Calculated properties

formula	case	functional	remark	IR band intensity per simulation cell (electric field along the surface normal) [km/mol]
α-cristobalite SiO2(101) with 4.9 single silanols per nm²	band of the antisymmetric Si-O stretch of O bonded to two Si (one mode per cell) at the reacting site before the step O-SiMe3* + BCl3 → O-BCl2* + SiMe3Cl (earlier: SiMe3(NMe2) binds at O-H and loses NMe2 as HNMe2), 1.6 nm² cell	rev-vdW-DF2	not checked against measurements	380
TiN(111), with a full layer of O in the places of the next N, and H on one O in three	band of the Mo-O stretch of O bonded to Mo and three Ti (mixed with the symmetric Ti-O stretch of O bonded to Mo and three Ti; one mode per cell) at the reacting site after the step O-H* + MoO2Cl2 → O-MoO2Cl* + HCl, 0.9 nm² cell	r2SCAN+rVV10	not checked against measurements; an idealized termination; the product may have lower forms	0.1